Compound; Space group; Theory; Remark; Result
AgNiTi2; P4/mmm; r2SCAN meta-GGA; -; bulk resistivity at room temperature 32.1 μΩ·cm
Br3Cs2IRb2; Cmmm; GGA-PBEsol; doubtful; orientationally averaged effective hole mass (harmonic average) 1.781 m0
Mg2NiPd; P4/mmm; AM05; -; density of states within about 0.2 eV of the Fermi energy 0.364 states/eV per atom
AuNi2; I4/mmm; EAM (force field); -; "G_VRH 26.70 GPa; Young's modulus (Voigt–Reuss–Hill average) 75.04 GPa; highest Γ-point phonon frequency of the simulation cell 239.1 cm-1; Hill-averaged Poisson ratio 0.405; aggregate compressional wave velocity V_P 3.541 km s⁻¹; S-wave velocity of the polycrystalline material 1.414 km s⁻¹"